{"formula": "α-cristobalite SiO2(101) with 4.9 single silanols per nm²", "case": "band of the bend of OH bonded to Ge (the lower in wavenumber of 2 such; one mode per cell) at the reacting site after the step Ge-O-H* + HfCl4 → Ge-O-HfCl3* + HCl (earlier: GeCl4 binds at O-H and loses Cl as HCl, then H2O replaces the grafted group's Cl with OH, releasing HCl (three times)), 1.6 nm² cell", "xc": "r²SCAN+rVV10", "remark": "not checked against measurements; the product may have lower forms", "infrared intensity (per cell, field normal to the surface) [km/mol]": 0.4}
{"formula": "amorphous InGaZnO4 surface with 6.9 OH groups per nm²", "case": "band of the O-H stretch of hydrogen-bonded OH bonded to Ga and In (one mode per cell) at the reacting site after the step O-H* + TiCl4 → O-TiCl3* + HCl, 1.2 nm² surface cell", "xc": "DFT (PBEsol)", "remark": "not checked against measurements; one small patch, and a learned potential made the glass; the product may have lower forms", "infrared intensity (per cell, field normal to the surface) [km/mol]": 44}
{"formula": "amorphous Si3N4 with 4.3 NH2 and 4.3 NH per nm²", "case": "band of the N-H stretch of NH bonded to Hf and Si (one mode per cell) at the reacting site after the step N-H* + Hf(NMe2)4 → N-Hf(NMe2)3* + HNMe2, 1.2 nm² cell", "xc": "rev-vdW-DF2", "remark": "not checked against measurements; one small patch, and a learned potential made the glass; the product may have lower forms", "infrared intensity (per cell, field normal to the surface) [km/mol]": 0.5}
{"formula": "bare Ir(111)", "case": "band of the antisymmetric C-H stretch of CH3 bonded to Ir (2 modes per cell) at the reacting site before the step Me* + H* → CH4 (earlier: CH4 dissociates at a bond to H), 1.0 nm² cell", "xc": "r²SCAN+rVV10", "remark": "not checked against measurements", "infrared intensity (per cell, field normal to the surface) [km/mol]": 0.0}
{"formula": "otherwise hydrogen-saturated 2×1 germanium (001) surface", "case": "band of the symmetric stretch of H bonded to B and Ge (mixed with the antisymmetric stretch of H bonded to B and Ge; one mode per cell) at the reacting site after the step B2H6(g) → BH3* + BH3(g) (at the two atoms of one dimer (bare Ge and bare Ge)), 2.6 nm² surface cell", "xc": "DFT (PBEsol)", "remark": "not checked against measurements; the product may have lower forms", "infrared intensity (per cell, field normal to the surface) [km/mol]": 15}
{"formula": "zinc-blende ZnS(110) slab bearing two intact H2S, one SH and one H for every three surface Zn atoms", "case": "band of the less bonded S-H stretch of hydrogen-bonded SH2 bonded to Zn (2 modes per cell) at the reacting site before the step S-H* + MoO2Cl2 → S-MoO2Cl* + HCl, 1.2 nm² surface cell", "xc": "DFT (PBEsol)", "remark": "not checked against measurements; rough, from few k-points", "infrared intensity (per cell, summed over both in-plane directions) [km/mol]": 2500}
{"formula": "NH2/H-terminated Si(100)-(2×1) (one of each per dimer, all NH2 on the same side of the dimer row)", "case": "band of the wag of NH2 bonded to Si (4 modes per cell) at the reacting site before the step N-H* + MoO2Cl2 → N-MoO2Cl* + HCl, 1.2 nm² surface cell", "xc": "rev-vdW-DF2", "remark": "not checked against measurements", "infrared intensity (per cell, field normal to the surface) [km/mol]": 190}
{"formula": "bare β-Ga2O3(010)", "case": "band of the antisymmetric C-H stretch of CH3 bonded to N (the higher in wavenumber of 2 such; 2 modes per cell) at the reacting site after the step SiMe3(NMe2) → SiMe3* + NMe2*, 1.4 nm² cell", "xc": "DFT (PBEsol)", "remark": "not checked against measurements; the product may have lower forms; rough, from few k-points", "infrared intensity (per cell, summed over both in-plane directions) [km/mol]": 80}